Computed values

r²SCAN ΔSCF on r²SCAN+rVV10 geometries predicts that a surface Pd atom (bonded to H and 9 Pd, and to Si of the adsorbate; 0.1 Å above the adsorbate-free surface's top heavy atom; one of 2 alike) beside the adsorbed product of the step SiH4 → SiH3* + H* on clean (111) surface of palladium (surface concentration Γ = 0.95 nm⁻²) (remark: its lab check passed, but had no case like this; the product may have lower forms) has an E<sub>B</sub>(Pd 3d5/2) (E<sub>F</sub> = 0, calibrated to one experimental line) of 336.04 eV, a Pd 3d5/2 binding energy shift relative to the substrate peak of 0.95 eV, an initial-state part of BE(Pd 3d5/2) − BE(substrate Pd 3d5/2) of 0.63 eV and a final-state term of ΔE<sub>B</sub>(Pd 3d5/2) relative to the substrate peak of 0.32 eV.